DFT results

With PET-OMat-S (machine-learned potential), we obtain for a Mo dopant on a Nb site (Mo<sub>Nb</sub>) in trigonal NbSi<sub>2</sub> [P3<sub>1</sub>12, no. 151] (1 in 9) a ΔE<sub>sub</sub> of 0.29 eV.

Calculations on a (001) surface slab of SrSi<sub>2</sub> (about 8 Å thick, with Pb for the outermost Si) with DFT (PBEsol) yield a mean nearest-neighbour (NN) spacing of 2.680 angstrom, a vertical distance between the top and bottom atoms of 8.248 angstrom and a nearest-neighbor distance between a substituted site and the rest of the film of 2.740 angstrom.

Calculations on orthorhombic MgSrC<sub>2</sub>O<sub>6</sub> [Pmc2<sub>1</sub>, no. 26] with SevenNet-l3i5 (machine-learned potential) yield a VRH shear modulus G of 23.42 GPa, an E<sub>Hill</sub> of 62.40 GPa, a highest Γ-point phonon frequency of the simulation cell of 1590 cm⁻¹, a ν<sub>VRH</sub> of 0.332, a longitudinal acoustic velocity (polycrystalline average) of 5.320 km s⁻¹ and a transverse elastic wave velocity in the polycrystal of 2.669 km s⁻¹.

Calculations on monoclinic SnGeSi<sub>2</sub>O<sub>8</sub> [C2, no. 5] with DFT (PBEsol) yield a cell volume per atom of 15.3 A^3/atom.